First-principles data

| formula | space group | system | functional | remark | result |
|---|---|---|---|---|---|
| Ni2PtPdCo2Fe2 | R3m | - | DFT-PBEsol | - | DOS within ~0.4 eV of E_F 1.264 states/eV per atom; near-E_F spin polarization -65.49 %; max. atomic spin moment m_s 2.777 μ_B |
| SnTaS2Se2 | Pm | P_Se (next to 2 Sn and 1 Ta), 1 out of 8 | r2SCAN+D3(BJ) | - | DOS within ~0.4 eV of E_F 0.289 states/eV per atom |
| Nb2SrPbO6 | Cmmm | N_O (2-fold site), 1 out of 18 | DFT (r2SCAN) | - | DOS within ~0.4 eV of E_F 0.253 states/eV per atom |
| Ni3Co2Fe3 | Pm | - | DFT-PBE | - | DOS within ~0.4 eV of E_F 1.016 states/eV per atom; near-E_F spin polarization -36.41 %; max. atomic spin moment m_s 2.489 μ_B |
| anti-CdI2-type Ag2F | - | Cd_Ag, 1 out of 18 | DFT (r2SCAN) | - | DOS within ~0.4 eV of E_F 0.129 states/eV per atom |
| Al2GaLa2As | Imm2 | neutral As_Ga, 30-atom host supercell | DFT-PBE | - | DOS within ~0.4 eV of E_F 0.339 states/eV per atom |
| SnInAuPd2 | P3m1 | - | WC | - | DOS within ~0.4 eV of E_F 0.411 states/eV per atom |
| rocksalt TiN | Fm-3m | neutral Va_N, 32-atom host supercell | DFT (r2SCAN) | - | DOS within ~0.4 eV of E_F 0.422 states/eV per atom |
| PbHgBa | C2/m | Sr_Ba, 25% Sr doping | DFT (LDA) | - | DOS within ~0.4 eV of E_F 0.361 states/eV per atom |
| Al2In6N7As | Cm | Pb_In (site 5 of 6), 1 out of 12 | DFT (LDA) | - | DOS within ~0.4 eV of E_F 0.121 states/eV per atom |
| TiTaCo6 | P4/mmm | neutral H interstitial, 32-atom cell | DFT (LDA) | - | DOS within ~0.4 eV of E_F 1.096 states/eV per atom |
| Ga2CuSiN4 | P-6m2 | - | TPSS | doubtful | DOS within ~0.4 eV of E_F 0.173 states/eV per atom |